## ThMgPb (space group I4/mmm)
DFT (r2SCAN) results
formation enthalpy: -0.39 eV/atom

## stannite-type CuZn2InSe4
r2SCANh results
volume: 23.6 Å³ per atom

## Fe7 Ga1 (space group Im-3m)
DFT (r2SCAN) results
formation enthalpy: -0.07 eV/atom

## La7 N16 O8 Ta8 V1 (space group P1), (0 1 -1) slab
DFT (r2SCAN) results
remark: may be polar
specific surface energy: 1.51 J m-2

## orthorhombic PbZrO3
HSE06 with spin-orbit coupling where it matters, over all directions results
effective mass of electrons: 0.42 m_e

## Hg1 I1 Te1 (space group C2/m)
hybrid DFT (HSE06) results
theoretical energy band gap: 1.31 eV

## K3TeCl (space group Pnma)
hybrid DFT (HSE06) results
theoretical direct gap Eg^dir: 2.83 eV

## Gd1 Rh1 (space group Pm-3m), neutral Rh-site vacancy, Rh-rich
DFT (r2SCAN) results
E_f: 1.48 eV

## orthorhombic MnGeN2, C interstitial defect
DFT (r2SCAN) results
remark: with the framework broken
binding energy (BE) of one additional C atom: -3.04 eV

## I12 Sn7 Te1 (space group R-3)
hybrid DFT (HSE06) results
theoretical direct gap Eg^dir: 1.74 eV
theoretical band gap including spin-orbit coupling: 1.58 eV

## Ba7 Cu4 La16 O40 Pt4 Sn1 (space group P1)
r2SCAN+U results
bulk modulus K: 116 GPa

## In1 Se3 Y1 (space group R3m)
hybrid DFT (HSE06) results
theoretical energy band gap: 1.52 eV

## MnP-type IrSi (space group Pnma), neutral Ir-site vacancy
DFT (r2SCAN) results
net moment change per monovacancy (ΔM_vac): 0.00 μ_B

## Pt3 Tb4 Zn1 (space group Pm)
DFT (r2SCAN) results
formation enthalpy: -1.16 eV/atom

## Ba2 O6 Sr1 Te1 (space group R-3), (01-12) slab
band alignment (HSE06, as a correction to r2SCAN) results
remark: from the mean of two faces 0.8 eV apart; about 1.3 eV more on a face of like energy
conduction-band discontinuity ΔEC relative to cubic SiC at the HSE06 level: 4.15 eV

## CuNb4Te2Se6 (space group C2/m)
DFT (r2SCAN) results
γ (most stable face and termination): 0.04 J m-2
WF of the most easily formed facet in its most stable termination: 5.31 eV

## Ga2HfO5 (space group Cmcm)
DFT (r2SCAN) results
density ρ: 6.91 g/cm3
energy relative to competing phases: 89 meV atom⁻¹
cohesive energy (E_coh): 5.92 eV/atom

## In2 Se4 Te1 (space group I4/m), temperature: 300, doping: 20
scattering in proportion to the density of states in r2SCAN with spin-orbit coupling results
Seebeck coefficient at 300 K and an electron concentration of 10²⁰ cm⁻³ with a scattering rate proportional to the density of states: -43 μV/K
thermopower at p = 10²⁰ cm⁻³ and T = 300 K with a scattering rate proportional to the density of states: 321 μV/K

## C1 Mg4 Sc2 (space group R-3m)
DFT (r2SCAN) results
modulus of rigidity: 20 GPa
Young's modulus: 53 GPa

## Y3Ni19B10 (space group C2/m), (110) surface, no spin
DFT (r2SCAN) results
specific surface energy: 2.12 J m-2

## Ge1 K2 Pd2 (space group I4/mmm)
r2SCAN+rVV10 results
net spin moment: 0.00 μB/atom

## Al3 As4 Ga1 (space group P-43m)
DFT (r2SCAN) results
bulk modulus K: 75 GPa

## La2 Mg1 O4 (space group Cmce)
DFT (r2SCAN) results
modulus of rigidity: 78 GPa
Young's modulus: 195 GPa

## Ca1 Ge1 Ni2 (space group P63/mmc)
DFT (r2SCAN) results
modulus of rigidity: 41 GPa
Young's modulus: 105 GPa